DFT results

When monoclinic Ag2Au3 (C2/m, #12) is calculated with r2SCAN, the ε″ (interband, 0.5 eV) is 49, the ε″ (interband, 0.75 eV) is 28, the ε″ (interband, 1 eV) is 11, the ε″ (interband, 1.25 eV) is 5.0, the ε″ (interband, 1.5 eV) is 2.8 and the ε″ (interband, 2 eV) is 1.3.

We ran r2SCAN+rVV10 on monoclinic AgBiSn2Se4 (P2/m, #10) and found that its ε″ (interband, 3 eV) is 19 and its ε″ (interband, 5 eV) is 4.7.

We ran r2SCAN+rVV10 on orthorhombic Ca3Pt2Bi3 (Cmcm, #63) and found that its ε″ (interband, 0.5 eV) is 32, its ε″ (interband, 0.75 eV) is 19, its ε″ (interband, 1 eV) is 16, its ε″ (interband, 1.25 eV) is 16, its ε″ (interband, 1.5 eV) is 16 and its ε″ (interband, 2 eV) is 15.

When orthorhombic La3Al2 (Immm, #71) is calculated with r2SCAN, the ε″ (interband, 3 eV) is 11 and the ε″ (interband, 5 eV) is 6.8.

We ran r2SCAN on tetragonal Tb2MgGe2 (P4/mbm, #127) and found that its ε″ (interband, 0.5 eV) is 16, its ε″ (interband, 0.75 eV) is 20, its ε″ (interband, 1 eV) is 16, its ε″ (interband, 1.25 eV) is 14, its ε″ (interband, 1.5 eV) is 15 and its ε″ (interband, 2 eV) is 18.

When hexagonal Ti5Si3C (P63/mcm, #193) is calculated with r2SCAN, the ε″ (interband, 3 eV) is 15 and the ε″ (interband, 5 eV) is 10.

When orthorhombic Ag3AuZn3 (Cmmm, #65) is calculated with r2SCAN, the ε″ (interband, 0.5 eV) is 129, the ε″ (interband, 0.75 eV) is 83, the ε″ (interband, 1 eV) is 47, the ε″ (interband, 1.25 eV) is 29, the ε″ (interband, 1.5 eV) is 21 and the ε″ (interband, 2 eV) is 11.

We ran r2SCAN+rVV10 on orthorhombic Sr3YTe4 (Cmmm, #65) and found that its ε″ (interband, 0.5 eV) is 0.21, its ε″ (interband, 0.75 eV) is 0.50, its ε″ (interband, 1 eV) is 1.6, its ε″ (interband, 1.25 eV) is 0.86, its ε″ (interband, 1.5 eV) is 0.76 and its ε″ (interband, 2 eV) is 0.60.

We ran r2SCAN on tetragonal YTiZn2 (P4/mmm, #123) and found that its ε″ (interband, 0.5 eV) is 27, its ε″ (interband, 0.75 eV) is 35, its ε″ (interband, 1 eV) is 35, its ε″ (interband, 1.25 eV) is 26, its ε″ (interband, 1.5 eV) is 22 and its ε″ (interband, 2 eV) is 19.

We ran r2SCAN on rhombohedral La2TaIr3 (R-3m, #166) and found that its ε″ (interband, 0.5 eV) is 41, its ε″ (interband, 0.75 eV) is 31, its ε″ (interband, 1 eV) is 24, its ε″ (interband, 1.25 eV) is 22, its ε″ (interband, 1.5 eV) is 21 and its ε″ (interband, 2 eV) is 22.

We ran r2SCAN on orthorhombic YPd2Cu2Ag (Imm2, #44) and found that its ε″ (interband, 3 eV) is 9.2 and its ε″ (interband, 5 eV) is 6.7.

When YSc2Fe (P4/mmm) is calculated with r2SCAN, the ε″ (interband, 3 eV) is 11 and the ε″ (interband, 5 eV) is 5.1.

When Zr6SnBi (Pm-3) is calculated with r2SCAN, the ε″ (interband, 3 eV) is 14 and the ε″ (interband, 5 eV) is 10.

We ran r2SCAN+rVV10 on Ca2RhIn (Cm) and found that its ε″ (interband, 3 eV) is 8.1 and its ε″ (interband, 5 eV) is 4.4.

We ran r2SCAN on tetragonal IrAuZn2 (P4/mmm, #123) and found that its ε″ (interband, 3 eV) is 8.5 and its ε″ (interband, 5 eV) is 8.1.

We ran r2SCAN on hexagonal HfPtAl (P-62c, #190) and found that its ε″ (interband, 3 eV) is 13 and its ε″ (interband, 5 eV) is 10.

When LaScAg2Sn2 (P3m1) is calculated with r2SCAN, the ε″ (interband, 3 eV) is 13 and the ε″ (interband, 5 eV) is 10.

When orthorhombic YPdPtAu (Pmmm, #47) is calculated with r2SCAN, the ε″ (interband, 3 eV) is 18 and the ε″ (interband, 5 eV) is 9.0.

When orthorhombic La2PdSn6 (Amm2, #38) is calculated with r2SCAN, the ε″ (interband, 3 eV) is 16 and the ε″ (interband, 5 eV) is 7.6.

When hexagonal Y3Pd2AgIn3 (P-62m, #189) is calculated with r2SCAN, the ε″ (interband, 0.5 eV) is 18, the ε″ (interband, 0.75 eV) is 16, the ε″ (interband, 1 eV) is 28, the ε″ (interband, 1.25 eV) is 41, the ε″ (interband, 1.5 eV) is 28 and the ε″ (interband, 2 eV) is 21.

When cubic AgPt2S4 (Fd-3m, #227) is calculated with r2SCAN, the ε″ (interband, 3 eV) is 11 and the ε″ (interband, 5 eV) is 5.0.

We ran r2SCAN on orthorhombic MgPd2Zn5 (Pbam, #55) and found that its ε″ (interband, 3 eV) is 8.4 and its ε″ (interband, 5 eV) is 5.7.

When monoclinic La2Cu3Ga2 (C2/m, #12) is calculated with r2SCAN, the ε″ (interband, 0.5 eV) is 67, the ε″ (interband, 0.75 eV) is 49, the ε″ (interband, 1 eV) is 47, the ε″ (interband, 1.25 eV) is 33, the ε″ (interband, 1.5 eV) is 24 and the ε″ (interband, 2 eV) is 13.

When La4CoRu (P21/c) is calculated with r2SCAN, the ε″ (interband, 0.5 eV) is 31, the ε″ (interband, 0.75 eV) is 32, the ε″ (interband, 1 eV) is 35, the ε″ (interband, 1.25 eV) is 42, the ε″ (interband, 1.5 eV) is 33 and the ε″ (interband, 2 eV) is 22.